Compound, Theory, Remark, "Log10 of the rate constant in cm³ molecule⁻¹ s⁻¹ (100 °C, high-pressure limit)", "Log10 of the rate constant in cm³ molecule⁻¹ s⁻¹ (200 °C, high-pressure limit)", "Log10 of the rate constant in cm³ molecule⁻¹ s⁻¹ (300 °C, high-pressure limit)", "Log10 of the rate constant in cm³ molecule⁻¹ s⁻¹ (400 °C, high-pressure limit)"
homogeneous gas-phase protolytic reaction between Mo(OH)2F4 and H2O producing Mo(OH)3F3 and HF, transition-state theory with Eckart tunneling on ωB97M-V//ωB97X-D3(BJ), this method missed its lab check on rates, -21.1, -19.7, -18.7, -18.0
gas-phase protolysis InCp + CH3SH → In(CH3S) + CpH, transition-state theory with Eckart tunneling on r2SCAN-D4//ωB97X-D3(BJ), the same calculation in ωB97M-V missed its lab check on rates, -19.1, -17.9, -17.2, -16.6